Cd2SeTe (space group P3m1), neutral Cd-on-Te antisite, under +1.5% of biaxial strain in the (0001) plane, 36-atom cell, from the pure elements / DFT (PBE) (remark: doubtful) / formation energy: 2.62 eV
In7Te10 (space group R32, rhombohedral), neutral vacant tellurium site (site 5 of 5), 34-atom host supercell, In-rich regime / DFT (r2SCAN) (remark: doubtful: it includes the strain energy of another functional's geometry) / formation energy: 1.15 eV
YTiSi (space group P4/nmm), neutral Ti vacancy, 24-atom cell, from the pure elements / MACE-MPA-0 (machine-learned potential) / formation energy: 1.96 eV
TaWS4 (space group P-6m2, hexagonal), neutral vacant tungsten site, 24-atom supercell, elemental reference states / PBE+D3(BJ) / formation energy: 6.34 eV